DFT results

* Ag2HgGeS2Se2 (C2), neutral S-on-Se antisite, 32-atom cell: PBEsol calculated E_gap (HOMO-LUMO) 0.039 eV
* AuCu8 (I4/mmm), (101) surface, 9.9 Å film: HSE06 calculated band gap 0.00 eV
* WCr4 (I4/m): OFR2 D(E) averaged from about 0.2 eV below to about 0.2 eV above E_F 0.669 states/eV per atom
* monoclinic Ni8Cu3 (C2/m): HSE06 D(E) averaged from about 0.4 eV below to about 0.4 eV above E_F 0.297 states/eV per atom, near-E_F spin polarization -27.80 %, largest single-site spin moment (m_max) 0.905 μB
* cubic TiIrCoAl (F-43m), Pt on the Ir site (PtIr), sublattice concentration 1/8: r2SCAN unit-cell edge length a 6.002 Å, mean distance between the dopant and its 8 nearest neighbours 2.621 Å, volume change per atom 0.517 %
* rhombohedral VMo4 (R-3m): vdW-DF3-opt2 D(E) averaged from about 0.2 eV below to about 0.2 eV above E_F 0.538 states/eV per atom
* Pd3Ag7 (P-1), Cd substituting for Ag (site 3 of 4), 1 in 21: r2SCAN unit-cell edge length a 4.079 Å, length of lattice vector b 5.708 Å, c 7.578 Å, mean distance between the dopant and its 12 nearest neighbours 2.865 Å, volume change per atom 0.449 %
* Cu2InBi2Se2O4 (I4/mmm), Sn substituting for Bi, 1 in 8: rVV10 D(E) averaged from about 0.4 eV below to about 0.4 eV above E_F 0.289 states/eV per atom